{"compound": "cubic thallium antimonide", "space_group": "Fm-3m, cubic", "method": "DFT (PBEsol)", "mass per unit volume [g cm⁻³]": 9.35, "density of states at the Fermi energy [per eV per atom]": 0.63}